Calculated properties

1. vitreous AlN, reaction Al-N + NH3 → Al-NH2 + H-N of one molecule with one Al-N bond, at one 2.06 Å bond picked as typical, with the attacked Al bonded to 4 N, and the leaving N to 5 Al at angles of 90°, 96°, 110° and 154° to the bond: rev-vdW-DF2 on r2SCAN+rVV10 geometries (remark: the same calculation in r2SCAN+rVV10 missed its lab check on reaction energies; a learned potential made the glass; other bonds change too; the search is unsure in glasses with a metal; the molecule falls apart with no barrier; includes a lasting rearrangement of the glass) net reaction energy E_rxn (reference: molecule in vacuum and empty glass matrix, negative values favorable) 3.30 eV
2. Ruddlesden-Popper phase Sr3Hf2O7, (001) film at +2% biaxial strain, space group Cmc21, the ideal Ruddlesden-Popper cell's axes a ≤ b, single domain at 0 K and fixed strain: r2SCAN+rVV10 with PBEsol's Born charges and ε∞ (remark: not checked against measurements; the cell is polar, so this may be a frozen ferroelectric's response) out-of-plane differential permittivity averaged over fields from −1 to +1 MV/cm 15.9, induced OOP polarization at a bias field of 1 MV/cm 1.32 μC cm⁻², out-of-plane W_st at 1 MV/cm 0.65 J/cm³
3. gas-phase dissociative electron attachment e⁻ + GeMe3(NSi2H6) → GeMe2(NSi2H6) + CH3⁻: ωB97M-V//ωB97X-D3(BJ) (remark: not checked against measurements) thermochemical threshold at 0 K 3.37 eV
4. amorphous Ga2O3, O atom (bonded to 3 Ga at 1.90 to 2.00 Å), defect-free, quenched sample 1: r2SCAN (remark: such values missed their lab check; a learned potential made the glass) ¹⁷O quadrupolar coupling constant C_Q 5.54 MHz, electric-field-gradient (EFG) asymmetry η 0.75